DFT results

- aluminum monoselenide (AlSe) (R-3m, #166): r²SCAN+D3(BJ) compression modulus 31 GPa